Task: estimate the DFT-r2SCAN result for the platinum sulfide Pt4S (P-421c, no. 114).
Answer: lattice parameter a 5.149 Å, c-axis lattice parameter 5.779 Å, calculated density 17.61 g/cm3, mean nearest-neighbour distance 2.324 Å, shortest S–neighbor distance in the first coordination shell 2.324 Å and longest center-to-vertex distance in the S coordination polyhedron 2.611 Å